Simulation summary

a free-standing (211) film of 5 cation layers cut from antipolar orthorhombic (Pbca) ZrO2, indexed on a 10.1 × 5.3 × 5.1 Å cell, in-plane lattice relaxed, with areas as cut, bare
functional: one-shot HSE06 on r²SCAN+rVV10 orbitals and geometries
remark: not checked against measurements; the k-mesh can miss a band edge
electron affinity (from the bulk band edge, mean of both faces): 2.63 eV

unsupported 6-cation-layer HfO$_{2}$ (110) slab cleaved from the tetragonal P42/nmc phase, planes indexed in a 3.6 × 3.6 × 5.2 Å lattice, (2×1) surface mesh, bare surfaces, constrained to retain its symmetry
functional: r²SCAN+rVV10
remark: not checked against measurements; keeps its phase only while its symmetry is held; the k-mesh can miss a band edge
electron affinity (from the bulk band edge, mean of both faces): 3.14 eV

antipolar o-Hf$_{0.5}$Zr$_{0.5}$O$_{2}$ (100) film (Pbca, freestanding, 2 cation layers thick), indices defined for lattice constants 10.0, 5.2, 5.1 Å, hafnium and zirconium occupying alternate planes, nothing adsorbed
functional: r²SCAN+rVV10
remark: not checked against measurements; the k-mesh can miss a band edge
electron affinity (from the bulk band edge, mean of both faces): 2.91 eV

free-standing brookite TiO$_{2}$(100) slab with 6 cation layers, HCl adsorbed on both surfaces at 1 per 28 Å² each, indexed to lattice parameters 9.2, 5.4 and 5.1 Å
functional: HSE06 on r²SCAN+rVV10 geometries
remark: not checked against measurements; sensitive to the arrangement of H; the k-mesh can miss a band edge
electron affinity (from the bulk band edge, mean of both faces): 5.42 eV